Zn3Ga (I4/mmm)
functional: hybrid DFT (HSE06)
remark: without LO-TO splitting
top optical phonon: 163 cm-1

monoclinic Ta6C5 (C2/m), +2% isotropic strain within the (001) plane
functional: DFT (r2SCAN)
remark: without LO-TO splitting
top optical phonon: 719 cm-1

tetragonal LaAu2Sn2 (I4/mmm), at the lattice parameters of LaAu2Ge2
functional: MACE-MPA-0 (machine-learned potential)
remark: without LO-TO splitting
top optical phonon: 266 cm-1

BaHfAs2O8 (C2/m)
functional: SevenNet-0 (machine-learned potential)
remark: without LO-TO splitting
top optical phonon: 909 cm-1

BeZnSeTe (R3m)
functional: DFT-PBEsol
remark: without LO-TO splitting
top optical phonon: 515 cm-1

tetragonal Ti2Cd (I4/mmm)
functional: DFT-PBEsol
remark: without LO-TO splitting
top optical phonon: 272 cm-1

monoclinic Ca4Pd4MgZn (C2/m)
functional: DFT-PBEsol
remark: without LO-TO splitting
top optical phonon: 299 cm-1

tetragonal Ir2ZnGa (P4/mmm)
functional: hybrid DFT (HSE06)
remark: without LO-TO splitting
top optical phonon: 251 cm-1